Computed values

Crystal & Space group & Case & Functional & Remark & Result \\
\hline
dissociation of AlH(CH$_{3}$)$_{2}$* into AlH(CH$_{3}$)* and CH$_{3}$* on the Al/Sc-terminated Al$_{3}$Sc(111) surface precovered with 10.3 Sc atoms per nm² & - & simulation cell of 1.16 nm² in the surface plane & RPBE//rev-vdW-DF2 & an adsorbed state may be short-lived; the program warned about an electronic state; further bonds break past the saddle & reverse activation barrier from the separately adsorbed products 0.37 eV \\
H diffusion along the coincidence interface of Cu(111) with two sheets of graphene & - & lattice-matched at 12:13 surface cells with a 16.1° twist, mismatch strain of -1.5% and -1.5% taken up by graphene & RPBE+D4 & the same calculation in r2SCAN missed its lab check; an idealized interface & migration barrier of the interstitial H (along [-101]) 0.18 eV; migration barrier of the interstitial H (along [1-21]) 0.18 eV \\
elementary step PtF$_{4}$* + * → PtF$_{3}$* + F* on Pt(111) & - & - & RPBE//rev-vdW-DF2 & - & activation barrier from the adsorbed reactant 0.68 eV \\
sapphire (alumina) & - & substitutional Pt on the Al site, orientationally averaged, 1×10²⁰ cm⁻³ defects in the -3 charge state, Pt displaced from the lattice site on relaxation, without phonon–carrier scattering & r2SCAN + T-matrix and Boltzmann transport & this method missed its lab check on dopants that give free carriers; the defect's scattering is probably a little low; may not be converged in the phonon mesh & reduction of the lattice thermal conductivity at 300 K 49 %; added thermal resistivity at 300 K 25 m K/kW \\
ruthenium diffusion along the Σ=5 (001) twist boundary of face-centred cubic Ir & - & - & RPBE & the same calculation in r2SCAN missed its lab check; not relaxed in its magnetic state & segregation energy from its most stable site in bulk Ir (negative if bound) -0.04 eV \\
amorphous In-Ga-O with In:Ga = 1:5 & - & Ga atom (bonded to 4 O; 3.33 Å from the defect) at an O vacancy holding one H (charge -1; as H on metal; the missing O was bonded to 4 Ga; nearest metals Ga at 1.4 Å, Ga at 1.8 Å, Ga at 2.3 Å, Ga at 2.5 Å and Ga at 3.3 Å) & r2SCAN & such values missed their lab check; a learned potential made the glass; it may ionize in a larger cell; metals trap two of the electrons, and in HSE06 such forms are almost never as stable as charge +1 & quadrupole coupling C_Q of ⁷¹Ga 25.4 MHz; field-gradient asymmetry η 0.76 \\
a-SiO$_{2}$ with OH:Si = 1:6 (Si$_{36}$O$_{75}$H$_{6}$ cell) & - & reaction Si-OH + H2S → Si-SH + H2O of one molecule with one Si-OH bond, one 1.62 Å bond screened for low product energy, nearest neighbours 4 O for the attacked Si and 1 H plus 1 Si for the leaving O, whose bond angle is 118° & rev-vdW-DF2 on r2SCAN+rVV10 geometries & not checked against measurements; the glass is a bond-switching model & energy of the molecule beside the bond before it reacts (relative to the free gas and the empty glass) -0.65 eV \\
w-aluminum nitride & - & pair made of substitutional C on the N site and substitutional Mg on the Al site, charge +1, spin 1/2, about C1 symmetry, nucleus: Al with 4 N at 1.87 to 1.99 Å, 3.0 Å from the atom with the most spin & DD-PBE0 on HSE06 geometries & this charge is never the stable one & quadrupole coupling eQVzz/h of ²⁷Al 9.21 MHz; net spin on the atom (in its Voronoi cell) 0.011 electrons \\
a-In–Ga–Zn–O with cation ratio In:Ga:Zn = 3:2:1 & - & nearest metal to an H on metal at interstitial H (charge -1) & r2SCAN ΔSCF & not checked against measurements; a learned potential made the glass; without the cell's charged background, about 0.2 eV higher per unit of positive charge; some sites aren't minima in HSE06; some sites include a lasting rearrangement of the glass; most sites probably have a lower form & core-level In 3d binding-energy shift (relative to its element's mean in the defect-free film, mean over 16 sites where that is In) -0.08 eV; core-level In 3d binding-energy shift (relative to its element's mean in the defect-free film, lowest of 16 sites where that is In) -0.79 eV; core-level In 3d binding-energy shift (relative to its element's mean in the defect-free film, highest of 16 sites where that is In) 0.37 eV; core-level In 3d binding-energy shift (relative to its element's mean in the defect-free film, mean over the 5 sites where it's bonded to 4 O and 1 H) -0.15 eV; core-level In 3d binding-energy shift (relative to its element's mean in the defect-free film, mean over the 10 sites where it's bonded to 5 O and 1 H) -0.03 eV \\
reaction Rh(C2H4)2(Cp)* → Rh(C2H4)2* + (Cp)* on Rh(111) precovered with 3.8 NH per nm² & - & simulation cell of 1.57 nm² in the surface plane & harmonic transition-state theory on r2SCAN+rVV10//rev-vdW-DF2 & the same calculation in rev-vdW-DF2 missed its lab check on clean surfaces' barriers; the energy of spin polarization is rev-vdW-DF2's; only an estimate, as no saddle converged; the slab's lower magnetic state isn't used; may be too fast, as any rise to the separated fragments isn't counted & log10 of the forward rate constant in s⁻¹ (200 °C) 2.7; log10 of the forward rate constant in s⁻¹ (300 °C) 4.5; log10 of the forward rate constant in s⁻¹ (400 °C) 5.7 \\
the aqueous equilibrium [Ta(C2H3O2)2(OH)3] + H2O ⇌ [TaO(C2H3O2)2(OH)2(H2O)]⁻ + H⁺ & - & ligand, in any protonation state: acetate & ωB97M-V/SMD//B3LYP-D4 with 12 explicit outer waters plus a DLPNO-CCSD(T) correction found without them & the same calculation in ωB97M-V/SMD missed its lab check; the method's mean absolute error on like measurements is 1.9 log units & pKa at 25 °C -0.4 \\
amorphous Ga-Zn oxide (Ga:Zn = 5:1) & - & O atom (neighbours Ga at 1.83 Å (which has 4 O), Ga at 1.87 Å (5 O), Zn at 2.07 Å (5 O)), defect-free, quenched sample 2, 1 eV broadening, energy scale calibrated to ZnO's measured peak & r2SCAN with a full core hole & such values missed their lab check; a learned potential made the glass & onset of the O K-edge absorption (where the cross-section reaches 0.25 Mb) 532.73 eV; centroid of the O K-edge absorption (over 528 to 548 eV) 538.58 eV; peak energy of the O K-edge absorption (1st of 2 peaks) 535.0 eV; peak energy of the O K-edge absorption (2nd of 2 peaks) 537.5 eV \\
gas-phase dissociation Pd(OH)(dmap)⁻ → Pd(OH)⁻ + dmap & - & dmap: 1-dimethylamino-2-propoxo & ωB97M-V//ωB97X-D3(BJ) & not checked against measurements & dissociation energy at 0 K 3.35 eV \\
A-lanthanum oxide & - & pair made of substitutional Hf on the La site and interstitial O, charge +1, on the O site with 6 La at 2.73 Å, atom: O with 1 O at 1.47 Å, 1 Hf at 2.24 Å and 3 La at 2.50 to 3.11 Å, part of the defect & HSE06 ΔSCF on r2SCAN geometries & such values missed their lab check & core-level O 1s binding-energy shift (relative to the mean over O's sites in the perfect crystal) 3.12 eV \\
Si-H scission in SiH$_{2}$(CH$_{3}$)-H, a cluster model of hydrogen-rich SiC or SiCO, by HF$_{2}$⁻ in water & - & 3 extra explicit H2O, [etchant] = 1 M, direct, adduct-free alternative to the lowest pathway found & PBE0-D3(BJ)/SMD//B3LYP-D4 & this method missed its lab check & Gibbs energy barrier at 25 °C (largest rise from the reactants or any minimum reached first) 89.6 kJ/mol \\
dissociation step CO(a) → C(a) + O(a) on Mo(110) with a pre-existing adlayer of 6.2 I atoms per nm² & - & simulation cell of 1.12 nm² in the surface plane & harmonic transition-state theory on r2SCAN+rVV10//rev-vdW-DF2 & the same calculation in rev-vdW-DF2 missed its lab check on clean surfaces' barriers; the barrier may be too high, as the path starts above the reactants' lowest state & log10 of the forward rate constant in s⁻¹ (200 °C) -0.7; log10 of the forward rate constant in s⁻¹ (300 °C) 1.5; log10 of the forward rate constant in s⁻¹ (400 °C) 3.1; log10 of the backward rate constant in s⁻¹ (300 °C, per site at unit coverages) -10.8 \\
Co & Fm-3m & Br migration by the interstitial mechanism, ferromagnetic, on the way Br takes a site of Co and pushes that atom out & RPBE & not checked against measurements; the small cell strains the interstitial, raising its energy; the small cell strains the saddle, raising its energy & migration barrier for diffusion in three dimensions (without zero-point energy) 0.69 eV; migration barrier for diffusion in three dimensions (with zero-point energy) 0.66 eV \\
4H-silicon carbide & - & pair made of substitutional Ge on the Si site and substitutional Mg on the Si site, hk configuration on Si sites, total magnetic moment 3 μ_B for q = +1 and 2 μ_B for q = 0 & DD-r2SCAN & the pair isn't bound at some charges; such values missed their lab check & vertical emission energy if radiative (electron capture at charge +1) 2.69 eV; vertical photoionization energy (electron release from charge 0) 3.34 eV; vertical emission energy if radiative (hole capture at charge 0) 0.16 eV; vertical photoionization energy (hole release from charge +1) 0.81 eV \\
bromellite (beryllium oxide) & - & diffusion of O-site F via O vacancies, path: the lowest for long-range travel within one plane, charge +1 & HSE06 & not checked against measurements & migration barrier 4.59 eV \\
amorphous Ga-Zn oxide (Ga:Zn = 1:5) & - & O atom (bonded to 4 Zn at 1.94 to 2.11 Å), defect-free, quenched sample 7 & LAK on r2SCAN geometries & such values missed their lab check; a learned potential made the glass; the sign means little, as η is near 1 & quadrupole coupling C_Q of ¹⁷O 1.92 MHz \\
transition state of the gas-phase protolysis V(N(CH3)2)4 + HCOOH → V(N(CH3)2)3(HCOO) + HN(CH3)2 & - & S = 1/2 pathway & ωB97X-D3(BJ) & - & magnitude of the imaginary frequency 100 cm-1; total Hirshfeld charge on the first reactant's atoms 0.12 e; net spin population on the first reactant's atoms 1.00 \\
IrAl & Pm-3m & Ru migration by the vacancy mechanism, on Ir's site, paired with a vacancy of Ir & RPBE on r2SCAN geometries & not checked against measurements & solute-vacancy binding energy (positive if they attract) -0.06 eV \\
(101) surface of α-cristobalite SiO$_{2}$ with 4.9 Q³ silanols per nm² & - & reaction O-H* + Al2Me6 → O-Al2Me5* + CH4 (first ligand exchange), periodic cell with a 1.63 nm² cross section & r2SCAN+rVV10 & - & zero-point correction to the activation barrier (from the adsorbed state) -0.02 eV; zero-point correction to the transition-state energy (relative to the separated reactants) -0.01 eV; zero-point correction to the adsorption energy before reaction 0.01 eV; zero-point correction to the reaction energy (from the separated reactants to the separated products) -0.02 eV \\
a-Al$_{2}$O$_{3}$ on a-In$_{3}$GaZn$_{2}$O$_{8}$ & - & O atom (bonded to 1 Ga at 1.88 Å, 2 Zn at 1.95 to 2.05 Å and 1 In at 2.31 Å; 5.3 Å from the defect's centre; 6.9 Å into the amorphous In3GaZn2O8 from the other interface) at an O vacancy with added 2 F (charge 0; 6.6 Å into the amorphous In3GaZn2O8 from the interface) in a stack & r2SCAN ΔSCF on HSE06 geometries & atoms' shifts narrowly missed their lab check; one small model of the interface; includes a wider rearrangement of the stack & core-level O 1s binding-energy shift (relative to the same atom without the defect) 0.66 eV \\